First-principles data

| Formula | Case | Functional | Remark | Result |
|---|---|---|---|---|
| Si–N bond cleavage by F⁻ in the silicon nitride cluster model Si(NHSiH3)(OH)2-NHSiH3 in aqueous solution | associative pathway, 3 additional explicit waters, etchant concentration 1 mol/L | LC-ωPBE-D3(BJ)/SMD//B3LYP-D4 | this method missed its lab check; in ωB97M-V/SMD it lies below a neighboring minimum, so is no barrier from that side | relative free energy of the second transition structure (H transfer) at 25 °C, with the sum of the isolated reactants set to zero 62.4 kJ mol⁻¹ |
| Ga–P bond scission in Ga(OH)2(H2O)-PH2, a molecular model of GaP, via acidic hydrolysis with H3O⁺ in water | explicit solvation by 6 extra waters, 1 molar etchant, hydrolytic mechanism | ωB97M-V/C-PCM//B3LYP-D4 | this method missed its lab check; in ωB97M-V/SMD it lies below a neighboring minimum, so is no barrier from that side; includes the metal's uptake of water; the metal may hold too few waters | ΔG of TS2 vs. separated reactants (Ga–P cleavage, 25 °C) -20.9 kJ mol⁻¹ |
| acidic hydrolysis of SiCl2(OH)-Cl with H3O⁺ in aqueous solution (Si–Cl bond scission) | associative pathway, 3 additional explicit waters, etchant concentration 1 mol/L | ωB97M-V/C-PCM//B3LYP-D4 | this method missed its lab check; in ωB97M-V/SMD it lies below a neighboring minimum, so is no barrier from that side; probably too high, as the hydronium must stay beside the bond | relative free energy of the second transition structure (H transfer) at 25 °C, with the sum of the isolated reactants set to zero 79.2 kJ mol⁻¹ |
| the aqueous cleavage of the Si-Ge bond of SiH3-GeH3 (a cluster model of SiGe) by HF2⁻ | 3 further explicit waters, etchant at 1 mol/L, associative path | r2SCAN-D4/SMD//B3LYP-D4 | this method missed its lab check; no saddle was found, so a constrained structure stands in for it | ΔG of TS2 vs. separated reactants (Si–Ge cleavage, 25 °C) 69.4 kJ mol⁻¹ |
| Ge–O bond scission in GeH2(SiH3)-OH, a molecular model of SiGe, via acidic hydrolysis with H3O⁺ in water | associative pathway, 3 additional explicit waters, etchant concentration 1 mol/L | PBE0-D3(BJ)/SMD//B3LYP-D4 | this method missed its lab check; no saddle was found, so a constrained structure stands in for it | ΔG of TS2 vs. separated reactants (Ge–O cleavage, 25 °C) 30.6 kJ mol⁻¹ |
| aqueous GeHF2-SiH3 + OH⁻ reaction (Ge–Si cleavage, SiGe cluster model) | associative pathway, 3 additional explicit waters, etchant concentration 1 mol/L | r2SCAN-D4/SMD//B3LYP-D4 | this method missed its lab check; no saddle was found, so a constrained structure stands in for it | ΔG of TS2 vs. separated reactants (Ge–Si cleavage, 25 °C) 80.3 kJ mol⁻¹ |
| Si(NH2)(OH)2-NHSiH3 + HF reaction in water (Si–N bond breaking, silicon nitride cluster model) | associative pathway, 3 additional explicit waters, etchant concentration 1 mol/L | PBE0-D3(BJ)/SMD//B3LYP-D4 | this method missed its lab check; in ωB97M-V/SMD it lies below a neighboring minimum, so is no barrier from that side | relative free energy of the second transition structure (H transfer) at 25 °C, with the sum of the isolated reactants set to zero 7.5 kJ mol⁻¹; Gibbs free energy of TS3 (2 H transfers) relative to the separated reactants at 25 °C 8.5 kJ mol⁻¹ |
| reaction of Si(OH)3-NH2 (SiN cluster model) with liquid water to break the Si-N bond | associative reaction in pure water with 6 more waters included explicitly | PBE0-D3(BJ)/SMD//B3LYP-D4 | this method missed its lab check; in ωB97M-V/SMD it lies below a neighboring minimum, so is no barrier from that side | relative free energy of the second transition structure (H transfer) at 25 °C, with the sum of the isolated reactants set to zero 35.7 kJ mol⁻¹; Gibbs free energy of TS3 (2 H transfers) relative to the separated reactants at 25 °C 32.8 kJ mol⁻¹ |
| H3O⁺-assisted hydrolytic Si–C bond rupture in aqueous medium (Si(OH)2F-CH2SiH3 cluster for SiC or SiCO) | microsolvated by 3 additional H2O, c(etchant) = 1 mol/L, direct path without an adduct | r2SCAN-D4/SMD//B3LYP-D4 | this method missed its lab check; no saddle was found, so a constrained structure stands in for it; probably too high, as the hydronium must stay beside the bond | Gibbs energy of the second transition state relative to the separated reactants (Si-O forms, Si-C breaks and H transfer, 25 °C) 160.5 kJ/mol |
| Si–N bond cleavage in the silicon nitride cluster model SiF3-NHSiH3 by two HF molecules in aqueous solution | 1 M pre-complexed etchant, +3 explicit H2O, associative route | DLPNO-CCSD(T)/CBS//B3LYP-D4 plus ωB97M-V/SMD solvation | this method missed its lab check; in ωB97M-V/SMD it lies below a neighboring minimum, so is no barrier from that side | relative free energy of the second transition structure (H transfer) at 25 °C, with the sum of the isolated reactants set to zero 13.8 kJ mol⁻¹ |
| aqueous Ga(OH)2(H2O)-PH2 + OH⁻ reaction (Ga–P cleavage, GaP cluster model) | explicit solvation by 3 extra waters, 1 molar etchant, hydrolytic mechanism | PBE0-D3(BJ)/SMD//B3LYP-D4 | this method missed its lab check; in ωB97M-V/SMD it lies below a neighboring minimum, so is no barrier from that side; includes the metal's uptake of water; the metal may hold too few waters | relative free energy of the second transition structure (H transfer) at 25 °C, with the sum of the isolated reactants set to zero 11.8 kJ mol⁻¹ |
| aqueous cleavage of the Sb-O bond of Sb(OH)2-OSb(OH)2 (a cluster model of the native oxide of a III-V compound of Sb) by H3PO4 | associative pathway, 3 additional explicit waters, etchant concentration 1 mol/L | PBE0-D3(BJ)/SMD//B3LYP-D4 | this method missed its lab check; no saddle was found, so a constrained structure stands in for it | ΔG of TS2 vs. separated reactants (Sb–O cleavage, 25 °C) 3.5 kJ mol⁻¹ |
| solution-phase Si-Si bond oxidation of SiF3-SiH3 (Si cluster model, oxidizer: H2O2, solvent: water) | 3 extra explicit H2O, [etchant] = 1 M, multistep oxidation pathway | LC-ωPBE-D3(BJ)/SMD//B3LYP-D4 | this method missed its lab check; in ωB97M-V/SMD it lies below a neighboring minimum, so is no barrier from that side | relative free energy of the second transition structure (H transfer) at 25 °C, with the sum of the isolated reactants set to zero 28.9 kJ mol⁻¹ |
| aqueous reaction of water with the SiGe model cluster GeH2(OH)-SiH3 that breaks the Ge–Si bond | 3 additional explicit water molecules, pure water, direct pathway without an adduct | ωB97M-V/SMD//B3LYP-D4 | this method missed its lab check; in ωB97M-V/SMD it lies below a neighboring minimum, so is no barrier from that side | Gibbs free energy of TS2 (2 H transfers) relative to the separated reactants at 25 °C 148.6 kJ mol⁻¹ |
| HF-assisted Si(NH2)2(OH)-NHSiH3 + H2O reaction (aqueous Si–N cleavage, silicon nitride cluster model) | associative pathway, 3 additional explicit waters, etchant concentration 1 mol/L | LC-ωPBE-D3(BJ)/SMD//B3LYP-D4 | this method missed its lab check; in ωB97M-V/SMD it lies below a neighboring minimum, so is no barrier from that side | relative free energy of the second transition structure (H transfer) at 25 °C, with the sum of the isolated reactants set to zero -7.4 kJ mol⁻¹ |
| the aqueous oxidation of the Ge-H bond of Ge(SiH3)2F-H (a cluster model of SiGe) by HO2⁻ | 3 further explicit waters, etchant at 1 mol/L, multistep oxidation | ωB97M-V/SMD//B3LYP-D4 | this method missed its lab check; probably too high, as this functional overestimates saddles with a long O-O bond | Gibbs energy of the second transition state relative to the separated reactants (Ge-O forms, H-O forms, Ge-H breaks, O-O breaks and H transfer, 25 °C) 98.3 kJ/mol |